Simulation summary

a 5-atom Zn cluster on bare GaN(10-10), lowest heaped or upright form; r2SCAN+rVV10; shortest Zn-Zn internuclear distance in the cluster 2.47 Å; nearest-neighbor distance to a surface N atom 1.98 Å; total Bader charge of the cluster 1.17 e; m_s of the cluster (Hirshfeld, net) 0.0 μ_B; adhesion energy from a single-point free-cluster reference at the supported geometry (positive if bound) 5.59 eV
AlN (wurtzite), Si content 6.25% of cation sites, compensating cation vacancies 2.08% of cation sites, (0001) film, -1% biaxial strain, Al44Si3N48 SQS cell, homogeneous polarization switching via the h-BN-like structure; HSE06 on r2SCAN+rVV10 geometries (remark: not checked against measurements); polarization switching barrier 476.9 meV per formula unit
(010) surface of YF3 with one extra YF3 unit, reaction Y(hfac)* + 2 F* → YF2(hfac)(g) at the added Y atom (originally bonded to 6 F), lateral cell area of 1.66 nm²; rev-vdW-DF2//r2SCAN+rVV10 (remark: not checked against measurements); desorption energy of the etching product 2.67 eV
HBr adsorbed on bare β-Si3N4(10-10), coverage 0.76 per nm², intact; r2SCAN+rVV10 (remark: at best metastable, as a reacted form is lower in r2SCAN+rVV10); adsorbate charge state from Bader charge analysis (net charge, electron gain negative) 0.10 e; vacuum-level change caused by the adsorbate -0.69 eV
first intermediate in the aqueous cleavage of the Si-Si bond of SiF3-SiH2SiH3 (a cluster model of silicon) by F⁻, 3 further explicit waters, etchant at 1 mol/L, associative path; at this point: adduct; ωB97M-V/SMD//B3LYP-D4; Si-Si Wiberg bond order (bond to the leaving group) 0.88; IAO net charge q(Si) of the central atom 1.70 e; IAO charge on the leaving Si 0.09 e
an extra H atom in amorphous Ru72B28, in one cell, at the most stable site, with nearby atoms Ru 1.88, Ru 1.91, Ru 1.91, Ru 1.97, Ru 2.29 Å away, without zero-point energy; PBEsol on rescaled r2SCAN geometries (remark: the same calculation in r2SCAN missed its lab check on diffusion barriers; a learned potential made the glass); E_sol (most stable site, per atom, vs. H2 gas) -0.06 eV
orthorhombic Hf0.5Zr0.5O2(100) slab supported on non-crystalline SiO2, Zr atom (bonded to 6 O at 1.98 to 2.41 Å; 7.3 Å from the defect's centre; 1.5 Å into the orthorhombic Hf0.5Zr0.5O2 from the interface) at an O vacancy with added H (charge +3; 1.4 Å into the amorphous SiO2 from the interface) in a stack; HSE06 ΔSCF (remark: atoms' shifts narrowly missed their lab check; one small model of the interface; the alloy is an ordered stand-in; includes a wider rearrangement of the stack; atoms move off their sites; the passivant doesn't stay bonded at the defect); Zr 3d binding energy shift with respect to the same atom without the defect 0.63 eV
ZnTe (#216), under (111)[1-10] shear, all other stress components relaxed; r2SCAN meta-GGA; true shear stress at a shear strain of 42% 4.25 GPa; true shear stress at a shear strain of 45.5% 4.11 GPa
(111) face of TiN with a full O adlayer, one-third H-capped, occupying the positions of the missing next N layer, surface O atom (bonded to 3 Ti; accepting an H bond from N; 0.1 Å below the adsorbate-free surface's top heavy atom; one of 3 alike) beside reacted Hf(NMe2)4 (turned into C8H27HfN4 (with H3 from the slab, on O)), surface coverage 0.62 nm⁻²; r2SCAN on r2SCAN+rVV10 geometries (remark: an idealized termination; other products may be lower; the hole is probably overscreened in this small cell); Bader charge of O with the core hole (hole charge included) -0.82 e
unsupported 10-cation-layer slab model of the (10-10) surface of α-Ga2O3 (corundum, R-3c), indices in the a, b, c = 5.0, 5.0, 13.4 Å setting, adsorbate-free; r2SCAN+rVV10 (remark: not checked against measurements; the k-mesh can miss a band edge); mean ionization potential (IP) of the top and bottom surfaces 7.28 eV; mean of the top- and bottom-surface EAs 4.55 eV; theoretical bandgap energy (counting any surface states) 2.73 eV
O_i in the interfacial region of Si2N2O on Si(001), 0.3 Å deep on the Si side of interface 2, 2 Si bonds for q = 0, 2 Si bonds for q = -2, E_F = E_VBM(Si), μ from O2 molecules; HSE06 hybrid DFT (remark: one site in one model; its rebonding leaves an atom further out short of a bond; the defect moves or rebonds away from this site; not checked against measurements); ΔE_f, charge state -1 -0.86 eV
initially bare Ru(10-10), after adsorbing 8.7 I per nm², reaction 1/2 I2(g) → I(surface), 0.92 nm² cell; RPBE//r2SCAN+rVV10 (remark: r2SCAN+rVV10 missed its lab check; its electronic state is in doubt; r2SCAN+rVV10's magnetism here may be an artefact); average reaction energy from zero to this coverage -1.22 eV; mean energy of reaction for raising the coverage from 6.5 per nm² to this value -0.07 eV
hydroxylated hexagonal La2O3(0001) at a coverage of 10.0 OH per nm², loss peak (mostly the O-H stretch of hydrogen-bonded OH bonded to two La) in the infrared difference spectrum (after less before, reacting groups only, field normal to the surface, 20 cm-1 line width) of the step O-H* + MoO2Cl2 → O-MoO2Cl* + HCl, lateral cell size 1.2 nm²; r2SCAN+rVV10 (remark: not checked against measurements; one of several forms of this termination; the product may have lower forms); magnitude of the negative IR difference peak per cell, as the intensity of one line of equal height 5.1 km/mol
the transition state for diffusion of Si into the Al-terminated θ-CuAl2(001) surface, 1.4 Si atoms/nm², between its most stable site on the surface and that 2.15 to 5 Å deep; rev-vdW-DF2 (remark: the saddle leads to a state with a displaced host atom); height of Si relative to the top atomic plane of the clean surface -0.54 Å; closest silicon–copper contact distance 2.37 Å; closest silicon–aluminum contact distance 2.54 Å; net Bader charge of Si -1.64 e
cubic SrTiO3 (Pm-3m), Mn on Sr's site; r2SCAN meta-GGA; unpaired-electron count n_unp at a net charge of +2 3; unpaired-electron count n_unp at a net charge of +1 4; unpaired-electron count n_unp at a net charge of 0 5; m_loc(Mn), q = +2, PAW-sphere projection 2.89 μ_B; m_loc(Mn), q = +1, PAW-sphere projection 3.71 μ_B; m_loc(Mn), q = 0, PAW-sphere projection 4.51 μ_B
wurtzite AlN (#186), nitrogen self-interstitial adjacent to yttrium at the aluminum position (N(i)–Y(Al)), charge state -3; r2SCAN meta-GGA (remark: such values missed their lab check); initial-state N 1s BE shift vs. pristine bulk (one atom, 3.8 Å from defect center) -0.76 eV
all-amorphous Al2O3-on-InGaZn4O7 stack, Zn atom (bonded to 1 N at 1.90 Å and 3 O at 1.96 to 2.18 Å; bonded to the added N; 0.1 Å into the amorphous Al2O3 from the interface) at an O vacancy with 2 N in place of 2 O beside it (charge 0; 0.7 Å into the amorphous Al2O3 from the interface) in a stack; r2SCAN ΔSCF on HSE06 geometries (remark: atoms' shifts narrowly missed their lab check; one small model of the interface; includes a wider rearrangement of the stack; atoms move off their sites; includes this model's interface dipole); Zn 2p CLS vs. mean BE inside defect-free a-InGaZn4O7 0.45 eV
monoclinic HfO2 (P21/c), Ca on Hf's site next to S on O's site, charge -1, spin 1/2, on the O site with 3 Hf at a mean 2.08 Å, about C1 symmetry, nucleus: O with 3 Hf at 2.08 to 2.15 Å, 2.57 Å from the atom with the most spin; r2SCAN on HSE06 geometries (remark: this charge is never the stable one; the sign means little, as η is near 1); nuclear quadrupole coupling constant of ¹⁷O -1.23 MHz
clean (001)-oriented C54 TiSi2 surface, C atom (in C9H17N2Zr; bonded to 3 H and N; one of 4 alike) of reacted ZrCp(NMe2)3 (split into C9H17N2Zr (on Si and Ti) and C2H6N (on Ti)), surface coverage 0.64 nm⁻²; r2SCAN ΔSCF on r2SCAN+rVV10 geometries (remark: its lab check passed, but had no case like this; the thin slab distorts; the surface is metastable, as it has a lower form; other products may be lower); C 1s binding energy (referenced to the Fermi level, calibrated to one measured line) 285.54 eV
ZrN (#225), free-standing (100) slab, 2.98 nm thick,, number of atomic layers: 13, T: 300 K, transport axis: [011]; PBEsol on rescaled r2SCAN geometries (remark: not checked against measurements); ballistic conductance per unit width for a Fermi level shift of -0.2 eV 37.3 G₀/nm; ballistic conductance per unit width for a Fermi level shift of -0.1 eV 38.7 G₀/nm; ballistic conductance per unit width for a Fermi level shift of +0.1 eV 40.2 G₀/nm; ballistic conductance per unit width for a Fermi level shift of +0.2 eV 41.6 G₀/nm
Ca,Nb co-doped antipolar orthorhombic Pbca ZrO2 with 3.12% Ca and 6.25% Nb on the cation sites, stress-free, Zr29Nb2CaO64 SQS supercell, one configuration; GGA-PBEsol (remark: not checked against measurements); shortest pseudocubic lattice parameter 5.018 Å; length of the middle pseudocubic axis 5.072 Å; longest edge of the pseudocubic cell 5.246 Å
tetragonal PbTiO3 (P4mm), Mn on Pb's site, with the pure elements as reservoirs; r2SCAN with HSE06 band edges (remark: not checked against measurements); ΔH_f (E_F = E_VBM + E_g/2) -0.86 eV; most stable charge state with the Fermi level at midgap 1 e
ZnSe (#216), nitrogen on the selenium sublattice at the Se-core 30° Shockley partial dislocation, b = (1/6)⟨112⟩, line along ⟨110⟩, gliding on (111), most stable core structure found, 16.0 Å of dislocation line per defect; r2SCAN meta-GGA (remark: not checked against measurements; includes the potential of a charged line, which depends on the cell); charge transition level ε(+1/-1) at the dislocation core, relative to the bulk VBM 0.97 eV
HfB2 (#191), migration of the oxygen interstitial, H2O/H2 atmosphere with 1 bar of each gas, along the fastest direction [001], extrapolated from the dilute regime assuming no compound forms; r2SCAN+rVV10 + harmonic transition-state theory on rescaled r2SCAN geometries and vibrations (remark: not checked against measurements); log₁₀ of the permeability Φ (atoms m⁻¹ s⁻¹) at 100 °C -48.7; log₁₀ of the permeability Φ (atoms m⁻¹ s⁻¹) at 400 °C -17.8; log₁₀ of the permeability Φ (atoms m⁻¹ s⁻¹) at 800 °C -3.3